Calculated properties

r2SCAN gives tetragonal Cu$_{3}$Au$_{12}$In (space group #123) a bulk modulus K of 147 GPa.
r2SCAN predicts that orthorhombic LaCuGaAl$_{2}$ (space group #44) has a bulk modulus K of 86 GPa.
r²SCAN+rVV10 predicts that La6Ge2SeS3 (space group C2/m) has a bulk modulus K of 73 GPa.
r²SCAN+rVV10 predicts that triclinic C$_{14}$H$_{8}$Cd$_{3}$N$_{10}$S$_{6}$ (space group #2) has a bulk modulus K of 16 GPa.
r²SCAN+rVV10 predicts that orthorhombic Cs$_{2}$FeCrS$_{4}$ (space group #70) has a bulk modulus K of 21 GPa.
r2SCAN predicts that tetragonal Pd$_{5}$Cu$_{4}$Au (space group #123) has a bulk modulus K of 172 GPa.
r²SCAN+U predicts that monoclinic Ag$_{3}$Ni$_{3}$PtO$_{8}$ (space group #12) has a bulk modulus K of 119 GPa.
r²SCAN+U gives rhombohedral BiNi$_{2}$SnO$_{6}$ (space group #146) a bulk modulus K of 160 GPa.
r2SCAN gives orthorhombic La$_{4}$ZnSn$_{8}$ (space group #25) a bulk modulus K of 56 GPa.
r2SCAN gives hexagonal Hf$_{4}$InC$_{2}$Se (space group #187) a bulk modulus K of 151 GPa.
r2SCAN predicts that Ba12Ag6In (space group Im-3) has a bulk modulus K of 15 GPa.
r²SCAN+rVV10 gives PdBi3 (space group Im-3) a bulk modulus K of 69 GPa.
r²SCAN+rVV10 predicts that Sr2ScAlSe5 (space group Cmc2_1) has a bulk modulus K of 47 GPa.
r2SCAN gives Ca3MgAg2 (space group P4/mmm) a bulk modulus K of 34 GPa.
r2SCAN predicts that MnFeB2 (space group P21/m) has a bulk modulus K of 235 GPa.
r2SCAN gives hexagonal HoPtIn (space group #189) a bulk modulus K of 113 GPa.